| compound | case | functional | remark | result |
|---|---|---|---|---|
| Si(001)-(2×1), bare except at the reaction site | reaction SH* → S* + H* (decomposition of an adsorbed fragment; the group's H moves to a surface Si atom that is two bonds from its site, and its S atom bonds to a surface Si atom that is two bonds from its site) at the two atoms of one dimer (Si-SH and Si-H), lateral cell area of 2.36 nm² | RPBE//r2SCAN+rVV10 | r2SCAN+rVV10 missed its lab check on barriers; a spin crossing wasn't calculated; its electronic state is in doubt | energy barrier of the reverse step 0.79 eV |
| amorphous Si3N4 with 4.3 NH2 and 4.3 NH per nm² | reaction N-H* + SiMe3(NMe2) → N-SiMe3* + HNMe2 (SiMe3(NMe2) = (dimethylamino)trimethylsilane), 1.16 nm² cell, gas at 10 Pa | transition-state theory on HSE06-D3(BJ)//r2SCAN+rVV10 | not checked against measurements; its edge-sharing tetrahedra may be unusually reactive; one patch of a glass that a learned potential made; the slab has a lower form | E_a,des of the gaseous product at 250 °C (Arrhenius) 0.42 eV; log10 k in s⁻¹ for the product desorption step at 250 °C 12.0 |